When Fe₁₃Ge₃ in Pm3̄m, no. 221 is calculated with v2-sregTM, the density of states within about 0.4 eV of the Fermi level is 0.857 states/eV per atom, the spin polarisation near the Fermi level is -19.13 % and the largest spin moment on one atom is 2.451 μB.

When lead incorporated on the germanium sublattice (4-fold site) in Ca₂PtGe₂ in C2/m, no. 12 (1-in-12 replacement) is calculated with HISS, the density of states within about 0.4 eV of the Fermi level is 0.306 states/eV per atom.

We ran WC on Cd₄Pt₄SiGe₃ in Pm, no. 6 and found that its density of states within about 0.4 eV of the Fermi level is 0.331 states/eV per atom.

We ran DFT-PBEsol on a neutral Ir interstitial in La2VIr4Si3 in P-4m2 (30-atom cell) (remark: doubtful) and found that its net spin moment of the cell is 0.000 μB.

When lead incorporated on the tin sublattice (6-fold site) in SrRuSn₃ in I4mm, no. 107 (1-in-15 replacement) is calculated with optB88-vdW (remark: doubtful: it includes the strain energy of another functional's geometry), the substitution energy is 0.46 eV.

When SrCa₃Mg in Pm3̄m, no. 221 is calculated with DFT-r2SCAN, the density of states within about 0.4 eV of the Fermi level is 0.996 states/eV per atom.

When the (001) Ir₈Rh₂Co surface in C2/m, no. 12 (11.6 Å thick) is calculated with HISS, the calculated band gap is 0.00 eV.

We ran optB88-vdW on sulfur incorporated on the nitrogen sublattice (site 2 of 2) in magnesium carbodiimide in Pnma, no. 62 (1-in-16 replacement) (remark: doubtful: it includes the strain energy of another functional's geometry) and found that its substitution energy is 3.23 eV.

When a neutral calcium-on-barium antisite (site 1 of 5) in Ba₅Ca in Amm2, no. 38 (36-site supercell, μ_Ca at the Ca-rich limit) is calculated with DFT-r2SCAN, the formation energy is 0.15 eV.

We ran PET-OMAD-S+D3(BJ) (machine-learned potential) on the (110) BaScTe₃ surface in C2/m, no. 12 (11.0 Å thick) and found that its surface energy is 0.47 J/m2.

We ran vdW-DF on Mg₈SiGe₃ in Pm3̄m, no. 221 and found that its formation energy is -0.28 eV/atom.

When a neutral selenium vacancy defect (next to 2 Ti and 1 W) in W₂TiMoSe₈ in Pmm2, no. 25 (24-atom cell, μi = μi(pure element)) is calculated with PET-OMAD-S (machine-learned potential) (remark: doubtful: it includes the strain energy of another functional's geometry), the formation energy is 2.45 eV.

We ran N12 on gallium incorporated on the germanium sublattice in HfPtGe in Pnma, no. 62 (1-in-8 replacement) and found that its calculated gap between filled and empty levels is 0.000 eV.

We ran DFT-PBEsol on the (001) Ir₂NiO₆ surface in P4₂/mnm, no. 136 (4.6 Å thick) (remark: doubtful) and found that its density of states within about 0.2 eV of the Fermi level is 0.861 states/eV per atom, its spin polarisation near the Fermi level is 60.80 % and its largest spin moment on one atom is 0.559 μB.

When the (101̄1) NiSn surface in P6/mmm, no. 191 (8.3 Å thick) is calculated with HISS, the work function is 4.81 eV.

When silicon incorporated on the gallium sublattice in MnRh₆Ga in Pmmm, no. 47 (1-in-4 replacement) is calculated with DFT-PBEsol, the density of states within about 0.4 eV of the Fermi level is 1.020 states/eV per atom, the net spin moment of the cell is 0.001 μB and the largest spin moment on one atom is 2.650 μB.